{"compound": "ordered In₀.₅Al₀.₅N", "space_group": "R-3m", "method": "PET-OMAD-S (machine-learned potential)", "formation energy [eV per atom]": -0.49}
{"compound": "ZrMo7Si8", "space_group": "Pmmm", "method": "MACE-MPA-0 (machine-learned potential)", "remark": "doubtful: it relaxed to a cell whose proportions differ from the given one's by over 8%", "formation energy [eV per atom]": -0.11}